crystal, case, functional, remark, result
bare Ru(0001), "reaction Ru(EtCp)2 → C14H17Ru* + H* (by C-H scission; Ru(EtCp)2 = bis(ethylcyclopentadienyl)ruthenium) at a full inhibitor layer of butylsilane (bound by SiH3(nBu) → SiC4H10* + H2; 6.3 per nm²), 1.57 nm² cell, gas at 10 Pa", transition-state theory on optB88-vdW//r²SCAN+rVV10, "not checked against measurements; a surface atom is drawn up, over an unknown barrier; from a constrained structure, not a true saddle; the final products' energy is unknown; the reference layer relaxed to a lower form; with estimated vibrations", "log10 of net reaction events per site per second at 150 °C, disregarding competing reactions -70.0; log10 of net reaction events per site per second at 250 °C, disregarding competing reactions -56.9; log10 of net reaction events per site per second at 350 °C, disregarding competing reactions -48.0"
clean Mo(110), "reaction [C7H5O2]* + MoO2Cl2 → Cl* + [C7H5O2]MoO2Cl* at a full inhibitor layer of benzoic acid (bound by PhCOOH → C7H5O2* + ½ H2; 2.0 per nm²), 1.54 nm² cell, gas at 10 Pa", transition-state theory on optB88-vdW//r²SCAN+rVV10, "not checked against measurements; a lower path may exist; from a constrained structure, not a true saddle; the product can fall back, so it assumes a further step that takes 1 s; the top may be a constrained point on the way into the layer; with estimated vibrations", "log10 of net reaction events per site per second at 250 °C, disregarding competing reactions -8.3; log10 of net reaction events per site per second at 400 °C, disregarding competing reactions -7.2; log10 of net reaction events per site per second at 550 °C, disregarding competing reactions -8.3"
"amorphous WO3 with 4.1 OH per nm² (a model of tungsten's native oxide), carrying the product of O-H* + RuCpEt(CO)2 → O-Ru(C5H5)(CO)2* + C2H6", "reaction Ru(C5H5)(CO)2* + H2 → RuH(C5H5)(CO)2* + H* (with that H on an atom that held the fragment, and then RuC7H6O2 leaves to the gas), 1.46 nm² cell, gas at 10 Pa", transition-state theory on optB88-vdW//r²SCAN+rVV10, not checked against measurements; an upper limit; one patch of a glass that a learned potential made; the precursor's own reaction is doubtful, "log10 of net reaction events per site per second at 150 °C, disregarding competing reactions -9.1; log10 of net reaction events per site per second at 250 °C, disregarding competing reactions -6.6; log10 of net reaction events per site per second at 350 °C, disregarding competing reactions -4.9; log10 of net reaction events per site per second at 450 °C, disregarding competing reactions -3.7"
H-terminated 4H-SiC(0001) (one H per surface Si atom), "reaction Si-H* + Hf(MeCp)2Me(OMe) → Si-Me* + HfH(MeCp)2(OMe) (Hf(MeCp)2Me(OMe) = methoxo(methyl)bis(methylcyclopentadienyl)hafnium), 0.98 nm² cell, gas at 10 Pa", transition-state theory on HSE06-D3(BJ)//r²SCAN+rVV10, r2SCAN+rVV10 missed its lab check on sticking probabilities; a lower path may exist; on the hexagonally stacked one of this polytype's two terraces; with estimated vibrations, "log10 of net reaction events per site per second at 150 °C, disregarding competing reactions -24.5; log10 of net reaction events per site per second at 250 °C, disregarding competing reactions -20.6; log10 of net reaction events per site per second at 350 °C, disregarding competing reactions -18.0; log10 of net reaction events per site per second at 450 °C, disregarding competing reactions -16.1"
"model ruthenium native oxide, disordered RuO2 on Ru(0001), OH density 3.8 per nm²", "reaction O-H* + HfCl4 → O-HfCl3* + HCl at a full inhibitor layer of butanethiol (bound by BuSH + OH* → C4H9S* + H2O; 3.8 per nm²), less one molecule per cell,, 1.57 nm² cell, gas at 10 Pa", transition-state theory on rev-vdW-DF2//r²SCAN+rVV10, not checked against measurements; its electronic state is in doubt; one patch of a glass that a learned potential made; the reference layer relaxed to a lower form; with estimated vibrations, "log10 of net reaction events per site per second at 150 °C, disregarding competing reactions 1.9; log10 of net reaction events per site per second at 250 °C, disregarding competing reactions 2.2; log10 of net reaction events per site per second at 350 °C, disregarding competing reactions 1.6"
clean W(110), "reaction Ru(EtCp)2 → C14H17Ru* + H* (by C-H scission; Ru(EtCp)2 = bis(ethylcyclopentadienyl)ruthenium) at a full inhibitor layer of butanethiol (bound by BuSH → C4H9S* + ½ H2; 6.1 per nm²), less one molecule per cell,, 1.48 nm² cell, gas at 10 Pa", transition-state theory on rev-vdW-DF2//r²SCAN+rVV10, not checked against measurements; an unconfirmed saddle; assumes that the H is carried off; the reference layer relaxed to a lower form; with estimated vibrations, "log10 of net reaction events per site per second at 150 °C, disregarding competing reactions -12.5; log10 of net reaction events per site per second at 250 °C, disregarding competing reactions -10.4; log10 of net reaction events per site per second at 350 °C, disregarding competing reactions -9.0"
amorphous HfO2 with 6.7 OH per 100 Å² of surface, "reaction Hf(NEtMe)4 → HfC12H32N4(H)* (in which the surface's O-H bond parts, with what it took from the surface in brackets; Hf(NEtMe)4 = tetrakis(ethylmethylamido)hafnium) at a full inhibitor layer of butylphosphonic acid (bound by BuPO3H2 + OH* → PC4H10O3* + H2O; 3.3 per nm²), 1.19 nm² cell, gas at 10 Pa", transition-state theory on optB88-vdW//r²SCAN+rVV10, "not checked against measurements; an unconfirmed saddle; one patch of a glass that a learned potential made; the product can fall back, so it assumes a further step that takes 1 s; with estimated vibrations", "log10 of net reaction events per site per second at 150 °C, disregarding competing reactions -14.5; log10 of net reaction events per site per second at 250 °C, disregarding competing reactions -15.3; log10 of net reaction events per site per second at 350 °C, disregarding competing reactions -15.7"
amorphous SiO2 with 4.1 OH per 100 Å² of surface, "reaction O-H* + Ru(tmm)(CO)3 → O-Ru(CO)3(tmm·H)* (Ru(tmm)(CO)3 = tricarbonyl(trimethylenemethane)ruthenium) at a full inhibitor layer of 1,3-diisopropylimidazol-2-ylidene (bound by IiPr + H* → C9H17N2*; 0.7 per nm²), 1.45 nm² cell, gas at 10 Pa", transition-state theory on rev-vdW-DF2//r²SCAN+rVV10, "not checked against measurements; one patch of a glass that a learned potential made; the product can fall back, so it assumes a further step that takes 1 s; the slab has a lower form; with estimated vibrations", "log10 of net reaction events per site per second at 150 °C, disregarding competing reactions -7.8; log10 of net reaction events per site per second at 250 °C, disregarding competing reactions -9.0; log10 of net reaction events per site per second at 350 °C, disregarding competing reactions -9.9"
clean Cu(111), "reaction Ru(tmm)(CO)3 → Ru(tmm)(CO)2* + CO* (Ru(tmm)(CO)3 = tricarbonyl(trimethylenemethane)ruthenium) at a full inhibitor layer of benzotriazole (bound by benzotriazole → C6H4N3* + ½ H2; 4.7 per nm²), 1.48 nm² cell, gas at 10 Pa", transition-state theory on optB88-vdW//r²SCAN+rVV10, "not checked against measurements; a surface atom is drawn up, over an unknown barrier; from a constrained structure, not a true saddle; the final products' energy is unknown; with estimated vibrations", "log10 of net reaction events per site per second at 150 °C, disregarding competing reactions -27.8; log10 of net reaction events per site per second at 250 °C, disregarding competing reactions -22.7; log10 of net reaction events per site per second at 350 °C, disregarding competing reactions -19.2"
hydrogen-passivated Si0.5Ge0.5(100)-(2×1) surface with a single H on every dimer atom, "reaction Ge-H* + Ru(EtCp)2 → Ge-Ru(EtCp)* + EtCpH (Ru(EtCp)2 = bis(ethylcyclopentadienyl)ruthenium), 1.22 nm² cell, gas at 10 Pa", transition-state theory on rev-vdW-DF2//r²SCAN+rVV10, this method missed its lab check on sticking probabilities; one random arrangement of the alloy, "log10 of net reaction events per site per second at 150 °C, disregarding competing reactions -15.7; log10 of net reaction events per site per second at 250 °C, disregarding competing reactions -12.3; log10 of net reaction events per site per second at 350 °C, disregarding competing reactions -10.3; log10 of net reaction events per site per second at 450 °C, disregarding competing reactions -8.9"
clean Co(0001), "reaction C4H10O3P* + H2O → BuPO3H2 + OH* at a full inhibitor layer of butylphosphonic acid (bound by BuPO3H2 → PC4H10O3* + ½ H2; 5.4 per nm²), 1.47 nm² cell, gas at 10 Pa", transition-state theory on r²SCAN+rVV10, this method missed its lab check on layers' densities and losses; a lower path may exist; a structure isn't fully relaxed; the loss may only thin the layer, "log10 of net reaction events per site per second at 150 °C, disregarding competing reactions -7.6; log10 of net reaction events per site per second at 250 °C, disregarding competing reactions -6.0; log10 of net reaction events per site per second at 350 °C, disregarding competing reactions -5.0; log10 of net reaction events per site per second at 450 °C, disregarding competing reactions -4.2"
"amorphous Al2O3 with 7.2 OH per nm², carrying the product of O-H* + Ru(C6H6)(chd) → O-Ru(C6H6)(chd·H)*", "reaction Ru(C6H6)(chd·H)* + H2 → Ru(chd·H)(H2)* + C6H6 (with the co-reactant's H-H bond parted), 1.11 nm² cell, gas at 10 Pa", transition-state theory on optB88-vdW//r²SCAN+rVV10, not checked against measurements; a higher saddle may lie on the way; a lower path may exist; one patch of a glass that a learned potential made; the slab has a lower form; with estimated vibrations, "log10 of net reaction events per site per second at 150 °C, disregarding competing reactions -6.5; log10 of net reaction events per site per second at 250 °C, disregarding competing reactions -4.5; log10 of net reaction events per site per second at 350 °C, disregarding competing reactions -3.1; log10 of net reaction events per site per second at 450 °C, disregarding competing reactions -2.1"
a-Si3N4 with 4.3 F/nm² and 4.3 NH/nm², "reaction Ru(PhEt)(Et-chd) → Ru(PhEt)* + Et-chd (Ru(PhEt)(Et-chd) = (1-ethyl-1,4-cyclohexadiene)(ethylbenzene)ruthenium), 1.16 nm² cell, gas at 10 Pa", transition-state theory on rev-vdW-DF2//r²SCAN+rVV10, "this method missed its lab check on sticking probabilities; a higher saddle may lie on the way; a lower path may exist; an approximate top, which may be no true saddle; crowded by its periodic images; its edge-sharing tetrahedra may be unusually reactive; one patch of a glass that a learned potential made; the slab has a lower form", "log10 of net reaction events per site per second at 150 °C, disregarding competing reactions -15.5; log10 of net reaction events per site per second at 250 °C, disregarding competing reactions -12.7; log10 of net reaction events per site per second at 350 °C, disregarding competing reactions -10.8; log10 of net reaction events per site per second at 450 °C, disregarding competing reactions -9.3"
"O-covered TiN(111) (1 ML O in the sites the next N layer would occupy), 1/3 of the O carrying H", "reaction O-H* + Ru(tmm)(CO)3 → O-Ru(CO)3(tmm·H)* (Ru(tmm)(CO)3 = tricarbonyl(trimethylenemethane)ruthenium) at a full inhibitor layer of 3-hexyne (bound by hexyne + H* → C6H11*; 3.1 per nm²), 1.62 nm² cell, gas at 10 Pa", transition-state theory on rev-vdW-DF2//r²SCAN+rVV10, "not checked against measurements; a structure isn't fully relaxed; from a constrained structure, not a true saddle; other bonds change too; the final products' energy is unknown; with estimated vibrations", "log10 of net reaction events per site per second at 150 °C, disregarding competing reactions -38.6; log10 of net reaction events per site per second at 250 °C, disregarding competing reactions -31.3; log10 of net reaction events per site per second at 350 °C, disregarding competing reactions -26.3"
"bare NiSi(010), in the setting Pnma, whose b is the shortest axis", "reaction Ru(dmbd)(CO)3 → Ru(dmbd)(CO)2* + CO* (Ru(dmbd)(CO)3 = tricarbonyl(2,3-dimethylbutadiene)ruthenium), 1.13 nm² cell, gas at 10 Pa", transition-state theory on optB88-vdW//r²SCAN+rVV10, "r2SCAN+rVV10 missed its lab check on sticking probabilities; a lower, reacted state exists; includes a rearrangement of the surface; the product can fall back, so it assumes a further step that takes 1 s; the slab has a lower form", "log10 of net reaction events per site per second at 150 °C, disregarding competing reactions 4.1; log10 of net reaction events per site per second at 250 °C, disregarding competing reactions 3.7; log10 of net reaction events per site per second at 350 °C, disregarding competing reactions 1.1; log10 of net reaction events per site per second at 450 °C, disregarding competing reactions -1.1"
amorphous Ta2O5 with 4.7 OH per nm², "reaction Mo(MeCp)(CO)2(NO) → Mo(MeCp)(CO)(NO)* + CO (Mo(MeCp)(CO)2(NO) = dicarbonyl(methylcyclopentadienyl)(nitrosyl)molybdenum), 1.27 nm² cell, gas at 10 Pa", transition-state theory on r²SCAN+rVV10, this method missed its lab check on sticking probabilities; one patch of a glass that a learned potential made; other bonds change too; the slab has a lower form; with estimated vibrations, "log10 of net reaction events per site per second at 150 °C, disregarding competing reactions -4.6; log10 of net reaction events per site per second at 250 °C, disregarding competing reactions -4.2; log10 of net reaction events per site per second at 350 °C, disregarding competing reactions -3.9; log10 of net reaction events per site per second at 450 °C, disregarding competing reactions -3.7"
"(0001) surface of wurtzite CoO bearing 5.7 bridging OH groups per square nanometre, representing cobalt native oxide", "reaction O-H* + MoO2Cl2 → O-MoO2Cl* + HCl at a full inhibitor layer of butanethiol (bound by BuSH + OH* → C4H9S* + H2O; 5.7 per nm²), less one molecule per cell,, 1.40 nm² cell, gas at 10 Pa", transition-state theory on r²SCAN+rVV10, "not checked against measurements; from a constrained structure, not a true saddle; its electronic state is in doubt; the top may be a constrained point on the way into the layer; with estimated vibrations", "log10 of net reaction events per site per second at 250 °C, disregarding competing reactions 1.7; log10 of net reaction events per site per second at 400 °C, disregarding competing reactions 1.2; log10 of net reaction events per site per second at 550 °C, disregarding competing reactions 0.9"
clean Rh(111), "reaction Ru(EtCp)2 → C14H17Ru* + H* (by C-H scission; Ru(EtCp)2 = bis(ethylcyclopentadienyl)ruthenium), 0.99 nm² cell, gas at 10 Pa", transition-state theory on optB88-vdW//r²SCAN+rVV10, r2SCAN+rVV10 missed its lab check on sticking probabilities; a higher saddle may lie on the way; assumes that the H is carried off; crowded by its periodic images; its electronic state is in doubt; r2SCAN+rVV10's magnetism here may be an artefact; the adsorbed molecule has a nearly broken bond; with estimated vibrations, "log10 of net reaction events per site per second at 150 °C, disregarding competing reactions 2.9; log10 of net reaction events per site per second at 250 °C, disregarding competing reactions 4.1; log10 of net reaction events per site per second at 350 °C, disregarding competing reactions 4.1; log10 of net reaction events per site per second at 450 °C, disregarding competing reactions 4.1"
"Mo native oxide, modeled as a-MoO3 with 4.1 OH/nm²", "reaction C4H12NOSi* + H* → C4H13NOSi at a full inhibitor layer of bis(dimethylamino)dimethylsilane (bound by SiMe2(NMe2)2 + H* → SiC4H12N* + C2H7N; 2.0 per nm²), 1.46 nm² cell", transition-state theory on HSE06-D3(BJ)//r²SCAN+rVV10, r2SCAN+rVV10 missed its lab check on layers' densities and losses; one patch of a glass that a learned potential made, "log10 of net reaction events per site per second at 150 °C, disregarding competing reactions -7.2; log10 of net reaction events per site per second at 250 °C, disregarding competing reactions -3.3; log10 of net reaction events per site per second at 350 °C, disregarding competing reactions -0.6; log10 of net reaction events per site per second at 450 °C, disregarding competing reactions 1.3"
m-ZrO2(-111) hydroxylated with 4.5 bridging OH nm⁻², "reaction O-[C3H9Si]* + HfCl4 → O-HfCl3* + [C3H9Si]Cl at a full inhibitor layer of (dimethylamino)trimethylsilane (bound by SiMe3(NMe2) + H* → SiC3H9* + C2H7N; 3.0 per nm²), 1.33 nm² cell, gas at 10 Pa", transition-state theory on r²SCAN+rVV10, "not checked against measurements; from a constrained structure, not a true saddle; the top may be a constrained point on the way into the layer; with estimated vibrations", "log10 of net reaction events per site per second at 150 °C, disregarding competing reactions -8.6; log10 of net reaction events per site per second at 250 °C, disregarding competing reactions -7.4; log10 of net reaction events per site per second at 350 °C, disregarding competing reactions -6.5"
bare C54-TiSi2(001), "reaction C5H4N* + H2O → pyridine + OH* at a full inhibitor layer of pyridine (bound by pyridine → C5H4N* + H*; 3.8 per nm²), 1.57 nm² cell, gas at 10 Pa", transition-state theory on r²SCAN+rVV10, this method missed its lab check on layers' densities and losses; other bonds change too; the loss may only thin the layer; the slab has a lower form, "log10 of net reaction events per site per second at 150 °C, disregarding competing reactions -2.2; log10 of net reaction events per site per second at 250 °C, disregarding competing reactions -1.5; log10 of net reaction events per site per second at 350 °C, disregarding competing reactions -1.0; log10 of net reaction events per site per second at 450 °C, disregarding competing reactions -0.6"
bare Pt(111), "reaction C5H14NSi* → CH2* + C4H12NSi* at a full inhibitor layer of (dimethylamino)trimethylsilane (bound by SiMe3(NMe2) → SiC5H14N* + ½ H2; 1.8 per nm²), 1.67 nm² cell", transition-state theory on r²SCAN+rVV10, "this method missed its lab check on layers' densities and losses; faster ways of decomposing weren't searched; the product can fall back, so it assumes a further step that takes 1 s; the products may lie far above their lowest places; with estimated vibrations", "log10 of net reaction events per site per second at 150 °C, disregarding competing reactions 0.7; log10 of net reaction events per site per second at 250 °C, disregarding competing reactions 0.5; log10 of net reaction events per site per second at 350 °C, disregarding competing reactions 0.3; log10 of net reaction events per site per second at 450 °C, disregarding competing reactions 0.2"
"Si(100)-2×1:H, with a single H on every dimer atom", "reaction SnCl4 → SnCl3* + Cl*, 1.18 nm² cell, gas at 10 Pa", transition-state theory on rev-vdW-DF2//r²SCAN+rVV10, "this method missed its lab check on sticking probabilities; an approximate top, which may be no true saddle; the product can fall back, so it assumes a further step that takes 1 s; with estimated vibrations", "log10 of net reaction events per site per second at 150 °C, disregarding competing reactions -9.2; log10 of net reaction events per site per second at 250 °C, disregarding competing reactions -7.3; log10 of net reaction events per site per second at 350 °C, disregarding competing reactions -6.3; log10 of net reaction events per site per second at 450 °C, disregarding competing reactions -6.9"